Formula, Symmetry, System, lab value, Method, Remark, Result
PrLaCl6, P-6, +1.6% biaxial strain in the (0001) plane, -, HSE06, -, largest atomic spin magnetic moment 1.905 μ_B
V2PbP4O14, P-1, on the lattice of CdV2P4O14, -, PBEsol+U, -, largest atomic spin magnetic moment 1.840 μ_B
CuMn2Ba2O5, Cmmm, -, -, r²SCAN, -, largest atomic spin magnetic moment 4.030 μ_B
Ti3NbO8, C2/m, -1.2% uniaxial strain along [100], -, GGA-PBE, -, largest atomic spin magnetic moment 0.105 μ_B; total energy per atom referenced to zero strain 0.680 meV atom⁻¹; σ_uniaxial (tensile > 0) -1.599 GPa
GdCo4B, P6/mmm, -, -, PBE+U, -, largest atomic spin magnetic moment 7.010 μ_B
MnHgTe2, Cm, -, -, r²SCAN, -, largest atomic spin magnetic moment 4.297 μ_B
CoTiCl6, R3, -, -, r2SCAN+rVV10, -, largest atomic spin magnetic moment 2.584 μ_B
chromium orthoniobate, Cmcm, on the lattice of CrVO4, -, GGA-PBEsol, -, largest atomic spin magnetic moment 2.712 μ_B
Nb2Ni2CaO7, I4/mmm, -, -, r²SCAN, -, largest atomic spin magnetic moment 1.100 μ_B
3R-lithium titanium disulfide, R-3m, -, -, optB88-vdW, doubtful, largest atomic spin magnetic moment 0.314 μ_B
rhombohedral bismuth iron oxide, -, at 5 GPa, BiFeO3 (R3c) at ambient pressure: ordered moment = 3.75 μB (for Fe), GGA-PBEsol, -, largest atomic spin magnetic moment 3.319 μ_B
Ti2MnPbO6, P4/mmm, -, -, PBE+U, -, largest atomic spin magnetic moment 4.683 μ_B